a near-interface N DB (backed by 2 Si) in the SiO₂/Si₃N₄ stack (in the amorphous Si₃N₄, 6.0 Å away from interface 2) was studied in TASK (remark: one site in one model; shallow levels aren't counted), where its equilibrium trap charge state with EF at Ev of a-Si₃N₄ equals 0.00 e and its q at EF = E_CBM of amorphous Si₃N₄ equals -1 e.